r²SCAN predicts that FeB-type EuCu has a Eu 5d electron count per atom (filled states) of 1.6, a band center ε_5d − EF of occupied Eu states of -1.96 eV, a Eu 4f electron count per atom (filled states) of 6.8, a band center ε_4f − EF of occupied Eu states of -0.44 eV, a Cu 3d electron count per atom (filled states) of 9.7 and a band center ε_3d − EF of occupied Cu states of -3.08 eV.
r2SCAN+rVV10 shifted to the HSE06 gap predicts that Li3YPu2Te6 in C2/m has a static refractive index n(0) of 2.72, an electronic dielectric constant of 7.38, a 589 nm refractive index of 3.07, a static electronic birefringence of 0.176, a birefringence at 589 nm of 0.245 and a direct absorption onset at α = 1 μm⁻¹ of 1.88 eV.